{"formula": "TlMnFeCl5", "sg": "P-1", "xc": "r2SCAN+U+rVV10", "electron effective mass along a direction 5° from [001] [m0]": 29}
{"formula": "Cs2In9Rb", "sg": "I-4m2", "xc": "r²SCAN", "ab-plane effective electron mass [m0]": 0.096, "electron effective mass along c [m0]": 0.36}